Formula  Symmetry  System  Method  Result
wurtzite-derived Mg₂PN₃  -  phosphorus-site carbon  the study of a defect (r²SCAN, against HSE06's band edges, with one trapped carrier's self-interaction removed)  defect formation energy E_f (EF at midgap, most favorable chemical potentials) 2.69 eV
Ag3SbSe2S2  C2  interstitial H  the study of a defect (r²SCAN+rVV10, against HSE06's band edges)  defect formation energy E_f (EF at midgap, most favorable chemical potentials) 1.03 eV
Sn2GeSi  I-42d  interstitial O  the study of a defect (r²SCAN, against HSE06's band edges)  defect formation energy E_f (EF at midgap, most favorable chemical potentials) 2.33 eV; ΔEf of the interstitial (EF at mid-gap, μ of the pure element) -2.20 eV
MgBeSe2  I-42d  N on Se's site  the study of a defect (r²SCAN, against HSE06's band edges, with one trapped carrier's self-interaction removed)  defect formation energy E_f (EF at midgap, most favorable chemical potentials) 1.75 eV
MgZnO2  P3m1  Li on Mg's site  the study of a defect (r²SCAN, against HSE06's band edges, with one trapped carrier's self-interaction removed)  defect formation energy E_f (EF at midgap, most favorable chemical potentials) 0.63 eV
MgCdSi₂As₄  I4̄, tetragonal  silicon-site cobalt  the study of a defect (r²SCAN, against HSE06's band edges)  defect formation energy E_f (EF at midgap, most favorable chemical potentials) 2.06 eV; defect formation energy at mid-gap on the lowest-energy site under the most favorable growth conditions 2.06 eV
Ga₂SiSe  I4̄2d, tetragonal  interstitial nickel atom  the study of a defect (r²SCAN, against HSE06's band edges)  defect formation energy E_f (EF at midgap, most favorable chemical potentials) 2.36 eV; ΔEf of the interstitial (EF at mid-gap, μ of the pure element) 1.22 eV
AgHg₂AlS₄  I4̄2m, tetragonal  silver self-interstitial  the study of a defect (r²SCAN, against HSE06's band edges)  defect formation energy E_f (EF at midgap, most favorable chemical potentials) 0.39 eV; ΔEf of the interstitial (EF at mid-gap, μ of the pure element) 0.39 eV
LaBiV₂O₈  I4̄m2, tetragonal  vanadium-site silicon  the study of a defect (r²SCAN, against HSE06's band edges, with one trapped carrier's self-interaction removed)  defect formation energy E_f (EF at midgap, most favorable chemical potentials) 0.47 eV
zincblende indium(III) phosphide  F4̄3m, cubic  indium-site silver  the study of a defect (r²SCAN+rVV10, against HSE06's band edges, with one trapped carrier's self-interaction removed)  defect formation energy E_f (EF at midgap, most favorable chemical potentials) 1.80 eV
magnesium heptaboride (MgB₇)  Imma, orthorhombic  magnesium-site copper  the study of a defect (r²SCAN, against HSE06's band edges)  defect formation energy E_f (EF at midgap, most favorable chemical potentials) 1.22 eV
Ag2CdSiTeS3  Cm  Cu on Ag's site  the study of a defect (r²SCAN, against HSE06's band edges)  defect formation energy E_f (EF at midgap, most favorable chemical potentials) 0.12 eV
zincblende aluminium phosphide  -  aluminum-site copper  the study of a defect (r²SCAN, against HSE06's band edges, with one trapped carrier's self-interaction removed)  defect formation energy E_f (EF at midgap, most favorable chemical potentials) 1.64 eV
rhombohedral arsenic(III) telluride  -  interstitial hydrogen atom  the study of a defect (r²SCAN+rVV10, against HSE06's band edges)  defect formation energy E_f (EF at midgap, most favorable chemical potentials) 1.43 eV
Al₂SnO₅  Cmcm, orthorhombic  oxygen self-interstitial  the study of a defect (r²SCAN, against HSE06's band edges)  defect formation energy E_f (EF at midgap, most favorable chemical potentials) 3.26 eV; ΔEf of the interstitial (EF at mid-gap, μ of the pure element) 2.16 eV
La4Ti3O12  R-3  interstitial Co  the study of a defect (r²SCAN, against HSE06's band edges)  defect formation energy E_f (EF at midgap, most favorable chemical potentials) -0.33 eV; ΔEf of the interstitial (EF at mid-gap, μ of the pure element) -0.33 eV
wurtzite zinc(II) oxide  P6₃mc, hexagonal  zinc-site sodium  the study of a defect (r²SCAN, against HSE06's band edges, with one trapped carrier's self-interaction removed)  defect formation energy E_f (EF at midgap, most favorable chemical potentials) 1.03 eV
Ti₂Sn₃O₁₀  Cmm2, orthorhombic  oxygen-site nitrogen  the study of a defect (r²SCAN, against HSE06's band edges)  defect formation energy E_f (EF at midgap, most favorable chemical potentials) 2.79 eV
AgHg2BS4  Pmn21  Co on B's site  the study of a defect (r²SCAN, against HSE06's band edges)  defect formation energy E_f (EF at midgap, most favorable chemical potentials) 0.98 eV; defect formation energy at mid-gap on the lowest-energy site under the most favorable growth conditions 0.98 eV
Cu₂Nb₈O₂₁  C2/m, monoclinic  interstitial nickel atom  the study of a defect (r²SCAN, against HSE06's band edges)  defect formation energy E_f (EF at midgap, most favorable chemical potentials) 2.50 eV; ΔEf of the interstitial (EF at mid-gap, μ of the pure element) 1.30 eV
polar orthorhombic zirconium oxide  -  zirconium-site vanadium  the study of a defect (r²SCAN, against HSE06's band edges)  defect formation energy E_f (EF at midgap, most favorable chemical potentials) 1.03 eV
2H-LiNbSe₂  -  interstitial hydrogen atom  the study of a defect (r²SCAN, against HSE06's band edges)  defect formation energy E_f (EF at midgap, most favorable chemical potentials) 1.36 eV
Ba₇Sr₅Mo₄N₁₆  P2₁, monoclinic  molybdenum-site technetium  the study of a defect (r²SCAN, against HSE06's band edges, with one trapped carrier's self-interaction removed)  defect formation energy E_f (EF at midgap, most favorable chemical potentials) -1.11 eV
Sb4Se3S3  Pmc21  Fe on Sb's site  the study of a defect (r²SCAN+rVV10, against HSE06's band edges)  defect formation energy E_f (EF at midgap, most favorable chemical potentials) 1.02 eV
Cu₂CdGeTe₃Se  Cm, monoclinic  copper-site zirconium  the study of a defect (r²SCAN+rVV10, against HSE06's band edges)  defect formation energy E_f (EF at midgap, most favorable chemical potentials) 3.36 eV
BeZnSi₂P₄  I4̄, tetragonal  interstitial iron atom  the study of a defect (r²SCAN, against HSE06's band edges)  defect formation energy E_f (EF at midgap, most favorable chemical potentials) 2.15 eV; ΔEf of the interstitial (EF at mid-gap, μ of the pure element) 1.88 eV
InAsF₆  R3̄, rhombohedral  arsenic-site germanium  the study of a defect (r²SCAN, against HSE06's band edges, with one trapped carrier's self-interaction removed)  defect formation energy E_f (EF at midgap, most favorable chemical potentials) -1.60 eV
InGa3O6  P-1  Al on In's site  the study of a defect (r²SCAN, against HSE06's band edges, with one trapped carrier's self-interaction removed)  defect formation energy E_f (EF at midgap, most favorable chemical potentials) 0.10 eV
Ca₄Ta₆O₁₉  I23, cubic  calcium-site silver  the study of a defect (r²SCAN, against HSE06's band edges)  defect formation energy E_f (EF at midgap, most favorable chemical potentials) 1.28 eV
Cu2MgGeSe4  I-4  interstitial H  the study of a defect (r²SCAN+rVV10, against HSE06's band edges)  defect formation energy E_f (EF at midgap, most favorable chemical potentials) 1.68 eV
rock-salt MgS  Fm-3m  N on S's site  the study of a defect (r²SCAN, against HSE06's band edges)  defect formation energy E_f (EF at midgap, most favorable chemical potentials) 1.08 eV
R-116 (C₂F₆)  C2/m, monoclinic  fluorine self-interstitial  the study of a defect (r²SCAN+rVV10, against HSE06's band edges)  defect formation energy E_f (EF at midgap, most favorable chemical potentials) 3.43 eV; ΔEf of the interstitial (EF at mid-gap, μ of the pure element) 0.89 eV